Computed values

## TiCoNiZn (1 0 0) (space group I-4m2), 7.7 Å thick film
r2SCAN results
vacuum work function: 4.41 eV

## IrGeSe (1 0 0) (space group P2<sub>1</sub>), 11.2 Å thick film
PBEsol results
vacuum work function: 5.01 eV

## IrGa<sub>2</sub> (10-10) (space group P-62m), 18.4 Å thick film
r2SCAN+SOC results
vacuum work function: 4.81 eV

## fluorite-type PtIn<sub>2</sub> (3 1 1), 3.8 Å thick film
r2SCAN+SOC results
vacuum work function: 3.91 eV

## Y<sub>6</sub>AsN<sub>2</sub>S<sub>2</sub> (1 1 0) (space group C2/m), 10.6 Å thick film
r2SCAN results
vacuum work function: 2.79 eV

## HfTiNi<sub>2</sub> (11-20) (space group R-3m), 4.1 Å thick film
HSE06 results
vacuum work function: 3.62 eV

## IrIn<sub>2</sub>O<sub>6</sub> (0 0 1) (space group Pnnm), 17.4 Å thick film
PBEsol results
vacuum work function: 4.90 eV

## UCoSn (space group P-62m), (10-10) surface, 12.0 Å film
r2SCAN results
remark: doubtful
vacuum work function: 3.23 eV

## SrPdZnSn<sub>2</sub>, thin (100)-oriented layer, ~9 Å thick, indexed on the ordered crystal's axes, outermost Pd replaced by Pt
PBEsol results
vacuum work function: 3.90 eV

## Mg<sub>2</sub>Ga<sub>2</sub>Al<sub>3</sub> (0 1 0) (space group C2/m), 10.1 Å thick film
HSE06 results
vacuum work function: 4.31 eV

## TiNbVIr, thin (110)-oriented layer, thickness ≈ 13 Å, Pt substituted for the outermost Ir
HSE06 results
vacuum work function: 4.40 eV

## Y<sub>2</sub>Zr<sub>2</sub>N<sub>3</sub> (0 0 1) (space group C2/m), 16.6 Å thick film
r2SCAN+D3(BJ)-ATM+SOC results
vacuum work function: 3.60 eV

## NbMo<sub>5</sub> (0 1 0) (space group C2/m), 8.9 Å thick film
HSE03 results
vacuum work function: 4.59 eV

## CaRhSi (1 0 0) (space group P4/nmm), 4.1 Å thick film
HISS results
vacuum work function: 3.31 eV

## Tc<sub>2</sub>P<sub>3</sub> (1 0 0) (space group C2/m), 5.1 Å thick film
PBEsol results
vacuum work function: 4.88 eV

## Hf<sub>3</sub>Pd<sub>2</sub>NiGaAl<sub>2</sub>, thin (010)-oriented layer, ~12 Å slab cut parallel to {10-10} of the hexagonal parent structure, with Au occupying the outermost Pd sites
MGGAC results
vacuum work function: 4.35 eV

## Ag<sub>4</sub>Al<sub>3</sub> (0 0 1) (space group I4/mmm), 13.9 Å thick film
BLYP results
vacuum work function: 3.93 eV

## Ti3Pd4In2 (space group P-3m1), (10-10) surface, 7.7 Å film
HSE06 results
vacuum work function: 4.14 eV

## YNi2Zn (space group Pmma), (001) surface, 19.6 Å film
HSE06 results
vacuum work function: 3.40 eV

## Fe5Co3 (space group I4/mmm), (100) surface, 4.0 Å film
PBEsol results
vacuum work function: 4.89 eV

## Ru<sub>4</sub>RhAl<sub>5</sub>, thin (110)-oriented layer, parent-cubic {310} orientation, with a thickness of about 9 Å
rev-vdW-DF2 results
vacuum work function: 4.45 eV

## Mg<sub>2</sub>Rh<sub>2</sub>Zn (1 0 0) (space group P4/mbm), 12.9 Å thick film
HSE06 results
vacuum work function: 3.86 eV

## neodymium dioxide (0 1 0) (space group C2/m), 6.0 Å thick film
PBEsol results
vacuum work function: 3.36 eV

## Zr<sub>2</sub>TaMoC<sub>4</sub> (11-20) (space group R3m), 4.8 Å thick film
PBEsol results
vacuum work function: 3.78 eV